Computed values

With r²SCAN ΔSCF on r²SCAN+rVV10 geometries, we obtain for an N atom (bonded to 2 C and Sn; one of 2 alike) of intact adsorbed Sn(NMe2)4 on adsorbate-free Ir(111) (coverage 0.98 per nm²) (remark: its lab check passed, but had no case like this; partly dissociated, with a bond stretched by over 18%; at best metastable, as a reacted form is lower) a N 1s core-level binding energy relative to E_F (calibrated against one experimental peak) of 397.00 eV.
Calculations on a neutral Lu atom interacting with a neutral Bi atom in vacuum (lowest electronic state found, relative to the separate atoms) with scalar-relativistic r²SCAN (remark: not checked against measurements; lacks spin-orbit coupling, which matters here) yield a pair interaction energy at an interatomic distance of 1.2 Å of 144.9 eV, a pair interaction energy at an interatomic distance of 1.3 Å of 96.62 eV, a pair interaction energy at an interatomic distance of 1.4 Å of 64.88 eV, a pair interaction energy at an interatomic distance of 1.5 Å of 43.48 eV, a pair interaction energy at an interatomic distance of 1.6 Å of 28.93 eV and a pair interaction energy at an interatomic distance of 1.8 Å of 12.24 eV.
Calculations on a Ga atom (bonded to 4 O; 3.82 Å from the defect) at an O vacancy (charge +2; the missing O was bonded to 3 In and 1 Zn; nearest metals Zn at 1.7 Å, In at 2.2 Å, In at 2.3 Å, Ga at 3.1 Å and Ga at 3.3 Å) in amorphous InGaZnO4 with r2SCAN (remark: such values missed their lab check; a learned potential made the glass; includes a lasting rearrangement of the glass) yield a ⁷¹Ga quadrupole coupling C_Q (eQV_zz/h) of 10.0 MHz and a η_Q of 0.26.
With ωB97M-V/C-PCM//B3LYP-D4, we obtain for the aqueous cleavage of the Si-O bond of Si(CH3)3-OSiH3 (a cluster model of a low-k organosilicate) by H2O2 (keeping its O-O bond) (3 further explicit waters, etchant at 1 mol/L, associative path) (remark: this method missed its lab check) a ΔG‡ at 25 °C (maximum rise in G from the reactants or any prior minimum) of 149.2 kJ mol⁻¹ and a per-bond log10 TST rate (rate in s⁻¹) for 1 M etchant at T = 25 °C of -13.4.